Simulation summary

Crystal & System & Functional & Remark & Result \\
\hline
underdense amorphous InGaZnO4 of density 5.53 g/cm³ & O atom (bonded to 1 Ga and 3 Zn; 3.80 Å from the defect) at an O vacancy holding two H (charge 0; as two H on metals; the missing O was bonded to 1 In, 1 Ga and 1 Zn; nearest metals Zn at 2.6 Å, In at 2.6 Å, Ga at 2.7 Å, Zn at 2.9 Å and Zn at 3.2 Å) & LAK on r2SCAN geometries & such values missed their lab check; a learned potential made the glass & quadrupole coupling C_Q of ¹⁷O 2.31 MHz \\
amorphous In-Ga-Zn oxide (In:Ga:Zn = 1:1:2) & O atom (bonded to 2 Ga and 1 Zn at 1.86 to 2.01 Å), defect-free, quenched sample 3 & LAK on r2SCAN geometries & such values missed their lab check; a learned potential made the glass & quadrupole coupling C_Q of ¹⁷O 4.27 MHz \\
In-Ga-Zn oxide (amorphous, 2:1:1 metal atomic ratio) & O atom (bonded to 3 In and 1 Ga at 2.05 to 2.31 Å), quenched structure 1, no defects & LAK on r2SCAN geometries & such values missed their lab check; a learned potential made the glass & quadrupole coupling C_Q of ¹⁷O -2.44 MHz \\
In-Ga-Zn oxide (amorphous, 3:2:1 metal atomic ratio) & O atom (bonded to 3 Ga; 2.71 Å from the defect) at an O vacancy (charge 0; the missing O was bonded to 2 In and 2 Ga; nearest metals In at 2.1 Å, In at 2.1 Å, Ga at 2.1 Å, Ga at 2.4 Å and In at 3.5 Å) & r²SCAN & such values missed their lab check; a learned potential made the glass & quadrupole coupling C_Q of ¹⁷O 5.05 MHz; field-gradient asymmetry η 0.16 \\
amorphous In-Ga-Zn oxide (In:Ga:Zn = 2:2:1) & O atom (bonded to 3 Ga; 3.52 Å from the defect) at interstitial H (charge -1; as H on metal; nearest metals In at 2.0 Å, Ga at 2.1 Å, In at 2.2 Å, Ga at 2.6 Å and Ga at 3.0 Å) & HSE06 on r2SCAN geometries & such values missed their lab check; a learned potential made the glass; usually not the lowest form at this charge & quadrupole coupling C_Q of ¹⁷O 5.46 MHz \\
In-Ga-Zn oxide (amorphous, 4:2:3 metal atomic ratio) & O atom (of a hydroxyl; neighbours In at 2.23 Å (which has 5 O), In at 2.26 Å (6 O), In at 2.31 Å (5 O); H at 0.995 Å; 1.0 Å from the defect) at interstitial H (charge +1; as a hydroxyl; nearest metals In at 2.6 Å, In at 2.6 Å, In at 2.7 Å, Ga at 2.8 Å and In at 3.0 Å) & LAK on r2SCAN geometries & such values missed their lab check; a learned potential made the glass & quadrupole coupling C_Q of ¹⁷O -4.78 MHz; field-gradient asymmetry η 0.25 \\
In-Ga-Zn oxide (amorphous, 1:2:1 metal atomic ratio) & O atom (bonded to 1 In, 1 Ga and 1 Zn; 3.89 Å from the defect) at an O vacancy holding one H (charge +1; as H on metal; the missing O was bonded to 1 In and 2 Ga; nearest metals Ga at 1.8 Å, In at 1.9 Å, Ga at 2.2 Å, Ga at 3.6 Å and Ga at 3.7 Å) & r²SCAN & such values missed their lab check; a learned potential made the glass; includes a lasting rearrangement of the glass & quadrupole coupling C_Q of ¹⁷O 4.28 MHz; field-gradient asymmetry η 0.55 \\
amorphous In-Ga-Zn oxide (In:Ga:Zn = 10:1:1) & O atom (bonded to 3 In at 2.08 to 2.19 Å), defect-free, quenched sample 3 & LAK on r2SCAN geometries & such values missed their lab check; a learned potential made the glass & quadrupole coupling C_Q of ¹⁷O 5.45 MHz \\